Computed values

Formula & Symmetry & Functional & ΔEf [eV per atom] \\
\hline
Mn2SiMoC4 & P3m1, trigonal & r²SCAN & 0.2 \\